First-principles data

Calculations on [Fe(C2H4NO2)2(H2O)2] in water (octahedral, quintet, ligand bound by 2 amine N and 2 carboxyl O; ligand, in any protonation state: glycinate) with ωB97M-V/SMD//B3LYP-D4 with no outer waters yield a lowest Wiberg bond order from Fe to the ligand's carboxyl O of 0.18, a highest Wiberg bond order from Fe to the ligand's carboxyl O of 0.20, a lowest Wiberg bond order from Fe to the ligand's amine N of 0.18, a highest Wiberg bond order from Fe to the ligand's amine N of 0.19 and a Wiberg bond order from Fe to water of 0.13.